Simulation summary

NiAg3 (Pm-3m) by EAM (force field) => polycrystalline shear modulus in the Voigt-Reuss-Hill approximation 40.77 GPa, modulus of elasticity (Hill average) 109.7 GPa, elastic stiffness c11 148.8 GPa, elastic stiffness c12 103.1 GPa, elastic stiffness c44 60.04 GPa, VRH Poisson's ratio 0.345
germanium carbide (GeC) (No. 6), +1% uniaxial strain parallel to [100] by PBE => largest Ge–ligand distance in the first coordination shell 2.231 angstrom
aluminum chloride (AlCl₃) (No. 12), +0.75% biaxial strain parallel to (001) by PBE+D3(BJ) (remark: without LO-TO splitting) => ω_max(Γ) 436 cm⁻¹
InGaAlN3 (Imm2) by PET-OMat-S (machine-learned potential) => cell volume per atom 12.7 Å^3/atom
TiTaW₂ (No. 47) by PET-OMAD-S (machine-learned potential) => polycrystalline shear modulus in the Voigt-Reuss-Hill approximation 47.73 GPa, modulus of elasticity (Hill average) 133.0 GPa, VRH Poisson's ratio 0.393, polycrystalline longitudinal sound velocity 4.189 km s⁻¹, transverse sound velocity vt of the polycrystalline aggregate 1.759 km s⁻¹, elastic Debye temperature θD 234.8 K
HfVS₄, 2D slab, uniaxially strained in-plane by +1.6%, normal to a shortest lattice vector by SevenNet-l3i5 (machine-learned potential) => strain energy Es 1.350 meV atom⁻¹, σ2D (uniaxial, tensile positive) 0.792 N/m
ordered CdBr₁.₅I₀.₅ (No. 187) by PBE => computed VBM–CBM gap 0.00 eV
Zr₃Mn₈Si (No. 156), treated as non-magnetic by rSCAN => D(E) averaged from about 0.4 eV below to about 0.4 eV above EF 1.105 states/eV per atom